First-principles data

When Ca2IrPt3 in R-3m, no. 166 is calculated with HSE06, the calculated VBM–CBM gap is 0.00 eV. We ran r2SCAN0 on Cs2Ni2CoS4 in Fmmm, no. 69 and found that its calculated VBM–CBM gap is 3.33 eV. When elpasolite Cs2LiLuCl6 is calculated with HSE06, the calculated VBM–CBM gap is 6.79 eV. We ran GW (G0W0@r2SCAN) on SrGeSeO6 in P312, no. 149 (fixed SrGeTeO6 cell) and found that its calculated VBM–CBM gap is 4.71 eV. We ran rVV10 on HfWS2Te2 in P3m1, no. 156 and found that its calculated VBM–CBM gap is 0.00 eV. We ran vdW-DF3-opt1 on MgZnS2 in R3m (on the lattice of MgZnSe2) and found that its calculated VBM–CBM gap is 1.70 eV. We ran HISS on Y10PN in P2/m, no. 10 (ε_biax = +3% in the (001) plane) and found that its calculated VBM–CBM gap is 0.00 eV. When aluminum orthovanadate in P2/c, no. 13 is calculated with TPSSh, the calculated VBM–CBM gap is 2.37 eV. When CuAg3Si2Se6 in P1, no. 1 (at a pressure of 1 GPa) is calculated with DD-r2SCANH, the calculated VBM–CBM gap is 1.76 eV. When rock-salt MgSe in Fm-3m (-3% biaxial strain in the (001) plane) is calculated with QSGW, the calculated VBM–CBM gap is 3.45 eV. Measurements on unstrained MgSe (zinc blende, F-43m) find a band gap of 4.05 eV (300 K). We ran evGW0@PBEsol on Na3BrI2 in I4/mmm, no. 139 and found that its calculated VBM–CBM gap is 5.87 eV. When Cu2CdGeSe2S2 in P1, no. 1 is calculated with HSE06, the calculated VBM–CBM gap is 1.26 eV.